DFT results

compound & symmetry & system & functional & remark & result \\
\hline
orthorhombic CoBe2 & Cmmm, No. 65 & compare: elements & LDA & - & DFT-LDA bandgap E_g 0.00 eV \\
hexagonal CaTaN2 & P6_3/mmc, No. 194 & - & r²SCAN & the magnetic order is undecided & maximum on-site magnetic moment 0.21 μB; μ_0M_s 0.14 T; magnitude of the spin polarisation P at the Fermi energy 33 %; lowest energy among non-FM spin configurations, referenced to FM 3 meV per magnetic atom \\
triclinic K8Ag8Mg8HfSn7O32 & P1, No. 1 & Pd_Ag & r²SCAN+rVV10, against HSE06's band edges & - & deepest defect level measured from the nearest band edge 0.90 eV; depth of the donor charge transition level from the CBM 1.89 eV; acceptor ionization energy ΔE_A from the valence band edge 2.00 eV; classical capture barrier 2.18 eV; acceptor-related emission peak energy 1.59 eV \\
rhombohedral Ba2Cu3Ag14 & R-3m, No. 166 & (01-12) face & r²SCAN & - & γ_surf 0.87 J/m² \\